Computed values

AlOF (space group Pnma) by HSE06 -> computed least direct gap 7.30 eV, density 3.40 g/cm³, energy above competing phases 76 meV/atom
K2MnVCl6 (space group R-3) by r2SCAN+U -> computed least direct gap 2.61 eV
hexagonal LiCrO2 (lithium chromium oxide) (space group P6_3mc, no. 186) by r2SCAN+rVV10 -> computed least direct gap 3.02 eV
triclinic BaReO3N (space group P-1, no. 2) by HSE06 -> computed least direct gap 4.60 eV, computed band gap with spin-orbit coupling 4.53 eV, density 6.20 g/cm³
Cs2Ca3Ge8 (space group C2/m) by HSE06 -> computed least direct gap 1.54 eV
LiHS·H2O (space group Pmn21) by HSE06 -> computed least direct gap 5.32 eV
tetragonal RbSnIBr2 (space group P4/mbm, no. 127) by HSE06 -> computed least direct gap 0.85 eV
orthorhombic BaZnF4 (barium zinc fluoride) (space group Cmc2_1, no. 36) by HSE06 -> computed least direct gap 7.15 eV, density 5.07 g/cm³, energy above competing phases -3 meV/atom
Ni2Co2O5 (space group C2/m) by r2SCAN+U -> computed least direct gap 2.54 eV
weissbergite (TlSbS2) (space group P-1) by PBE -> computed least direct gap 1.43 eV; vs expt.: smallest direct gap 1.69 eV (300 K, reflectivity)
cubic Rb2YbZnF6 (rubidium ytterbium zinc fluoride) (space group Fm-3m, no. 225) by HSE06 -> computed least direct gap 1.61 eV
rhombohedral YBiTe3 (yttrium bismuth telluride) (space group R-3m, no. 166) by r²SCAN -> computed least direct gap 1.34 eV
trigonal Ba3Ti3O6(BO3)2 (space group P31m, no. 157) by HSE06 -> computed least direct gap 4.58 eV
monoclinic CdV2O2Cl4 (space group P2_1/c, no. 14) by HSE06 -> computed least direct gap 3.14 eV
monoclinic Ga3SbTe3 (space group Cm, no. 8) by HSE06 -> computed least direct gap 1.05 eV
Co3Ti3SbTe3 (space group R3m) by HSE06 -> computed least direct gap 1.30 eV
rhombohedral CaAl2P2 (calcium aluminum phosphide) (space group R-3m, no. 166) by HSE06 -> computed least direct gap 2.36 eV
FeVO4 (space group Cmcm) by r2SCAN+U -> computed least direct gap 2.42 eV; vs expt.: FeVO4 (P-1): optical gap 2.1 eV
LaLu4N5 (space group R-3m) by r²SCAN -> computed least direct gap 0.65 eV
Tl4CdF6 (space group I4/mmm) by HSEsol -> computed least direct gap 4.07 eV, density 8.01 g/cm³, energy above competing phases 22 meV/atom
orthorhombic PaUO5 (protactinium uranium oxide) (space group Pmma, no. 51) by r²SCAN -> computed least direct gap 1.17 eV
trigonal Cs3Bi2Br9 by HSE06 -> computed least direct gap 3.14 eV; vs expt.: band gap 2.5 eV
LaBiO2Cl2 (space group P21/m) by r2SCANh -> computed least direct gap 5.08 eV, energy above competing phases -16 meV/atom
AgSbSe2 (space group Fd-3m) by HSE06 -> computed least direct gap 1.33 eV